Simulation summary

Within RPBE, Pt/Ru(0001), 300 °C, 5000 Pa is found to have a lowest exchange energy with the second layer of 0.93 eV, a barrier of O + H of 0.73 eV and a barrier of OH + H of 0.31 eV.